Calculated properties

Within r²SCAN+rVV10, the band of the torsion of OH bonded to Si (one mode per cell) at the reacting site after the step Ge-O-H* + HfCl4 → Ge-O-HfCl3* + HCl (earlier: GeCl4 binds at O-H and loses Cl as HCl, then H2O replaces the grafted group's Cl with OH, releasing HCl (three times)) on low-cristobalite SiO2(101) (single-silanol coverage: 4.9 nm⁻²) (1.6 nm² cell) (remark: the product may have lower forms; less sure, as it couples to atoms that were held) is found to have a band composition (share of the assigned motion) of 69 %.